Within r²SCAN+U+rVV10, Np2VCl8 [#12] is found to have a 6d orbital population per Np atom (occupied states) of 1.7, a 5f orbital population per Np atom (occupied states) of 4.2, a mean energy of the filled neptunium 5f states measured from the valence band edge of -0.33 eV, a 3d orbital population per V atom (occupied states) of 3.6, a mean energy of the filled vanadium 3d states measured from the valence band edge of -1.07 eV and a 3p orbital population per Cl atom (occupied states) of 5.4.
Within DFT (r2SCAN), SrCoGa3 [#194] is found to have a total magnetic moment per atom of 0.01 μB per atom.
Within DFT (r2SCAN), CaMgAl [#59] is found to have a reflectance at a wavelength of 450 nm of 52 %, a reflectance at a wavelength of 550 nm of 68 %, a reflectance at a wavelength of 633 nm of 75 % and a reflectance at a wavelength of 650 nm of 75 %.
Pb5V3O12F [P63/m] was studied in r²SCAN shifted to the HSE06 gap, where its direct absorption onset at α = 1 μm⁻¹ equals 4.25 eV, its calculated optical absorption onset relative to E_g equals 0.20 eV, its direct absorption onset at α = 10 μm⁻¹ equals 4.31 eV, its direct absorption coefficient at 589 nm equals 0.00 per μm and its ideal PCE at 0.5 μm absorber thickness (direct transitions only) equals 0.0 %.
Within DFT (r2SCAN), ScGa2AlS6 [#15] is found to have an average electron effective mass of 1.20 m_e.
Within DFT (r2SCAN), Sc3Ni2CuAl3 [#189] is found to have an average Sc Bader charge of 1.52 e, an average Ni Bader charge of -1.90 e, an average Cu Bader charge of -2.59 e and an average Al Bader charge of 0.61 e.
CaAu8Bi3 [#160] was studied in DFT (r2SCAN), where its Au–Au nearest-neighbor distance equals 2.79 Å, its nearest-neighbour Au–Bi distance equals 3.23 Å and its nearest-neighbour Ca–Au distance equals 3.28 Å.
weberite-type Sm3TaO7 [#20] was studied in DFT (r2SCAN), where its E_form equals -3.65 eV per atom.